With DFT-r2SCAN, we obtain for a Ga atom (bonded to 4 O; 3.30 Å from the defect) at interstitial H (charge -1; as a hydroxyl; nearest metals Zn at 2.6 Å, Zn at 2.7 Å, In at 2.7 Å, Ga at 3.1 Å and Ga at 3.3 Å) in amorphous-phase InGaZnO4 (remark: not checked against measurements; a learned potential made the glass; metals trap two of the electrons, and in HSE06 such forms are almost never as stable as charge +1; includes a lasting rearrangement of the glass; without the cell's charged background, about 0.2 eV higher per unit of positive charge; with the core hole its sign may differ) an initial-state Ga 1s core-level shift (CLS) from the mean Ga binding energy in the defect-free film of -0.29 eV and an initial-state Ga 1s core-level shift (CLS) from the same atom's binding energy in the pristine structure of 0.13 eV.